In2Zr2Se3S3 in Pm, +1% biaxial strain in the (001) plane by HSE -> density of electronic states g(E) within roughly 0.2 eV on either side of the Fermi level 0.427 states/eV per atom, energy relative to the unstrained structure 1.259 meV per atom, direction-averaged in-plane stress σip (positive for tension) 0.806 GPa
Sr3Ga2O6 in R-3c by HSEsol -> calculated lowest direct bandgap 3.962 eV